Calculated properties

Fe13Ge3 (Pm-3m), W dopant on a Fe site (site 2 of 4), on 1 of 26 sublattice sites by r2SCAN meta-GGA → substitution energy 0.87 eV